Simulation summary

Q: What does HSE06 on r2SCAN geometries give for an O atom (bonded to 1 In, 1 Ga and 1 Zn; 3.39 Å from the defect) at interstitial H (charge +1; as a hydroxyl; nearest metals Ga at 2.3 Å, In at 2.5 Å, In at 2.8 Å, In at 3.1 Å and Zn at 3.2 Å) in InGaZnO4 (amorphous, quench rate = 3 K/ps) (remark: such values missed their lab check; a learned potential made the glass)?
A: The quadrupole coupling C_Q of ¹⁷O is -4.90 MHz.